Computed values

| formula | method | remark | result |
|---|---|---|---|
| Ir(111) on CaO(110) (rock salt structure) | r2SCAN+rVV10 | this method failed a lab check: a work of adhesion's change between two substrates | W_sep 1.73 J/m2; adhesion work (no more than twice the surface energy of the metal) 1.73 J/m2; angle of contact 114 deg |
| tetragonal Nb4N5(001) grown on cubic ScN(100) | r2SCAN+rVV10 | this method failed a lab check: work of separation | W_sep 3.40 J/m2 |
| cubic Ge(100) grown on tetragonal AuBr(001) | r2SCAN+rVV10 | - | W_sep 0.34 J/m2; shortest interatomic distance across the interface 3.04 angstrom; interfacial dipole energy 0.48 eV |
| interface between Ni(111) and Sb2O3(100) | r2SCAN+rVV10 | this method failed a lab check: a work of adhesion's change between two substrates | W_sep 0.78 J/m2; adhesion work (no more than twice the surface energy of the metal) 0.78 J/m2; angle of contact 133 deg |
| cubic PbSe(100) grown on orthorhombic GeAsSe(001) | r2SCAN+rVV10 | - | W_sep 0.31 J/m2; shortest interatomic distance across the interface 3.38 angstrom; interfacial dipole energy -0.06 eV |
| I41/amd ZrSiO4(110) on C2/c YNbO4(010) | r2SCAN+rVV10 | - | W_sep 1.01 J/m2; shortest interatomic distance across the interface 2.08 angstrom; interfacial dipole energy 0.60 eV |
| cubic LaBi(100) grown on hexagonal WN(10-10) | r2SCAN+rVV10 | - | W_sep 1.15 J/m2; shortest interatomic distance across the interface 2.63 angstrom; junction contact potential -1.32 eV |
| cubic ErSb(100) grown on tetragonal TiSb2(101) | r2SCAN+rVV10 | - | W_sep 1.19 J/m2; shortest interatomic distance across the interface 2.83 angstrom; junction contact potential -0.20 eV |